Computed values

According to DFT-PBEsol, a tin atom occupying a gallium lattice site (site 2 of 2) in trigonal GaAl$_3$As$_4$ (P3m1, No. 156) (25% Sn) (remark: doubtful) has a total spin moment m$_s$ of the cell of 0.224 μ_B and a largest single-site spin moment (m$_{max}$) of 0.029 μ_B.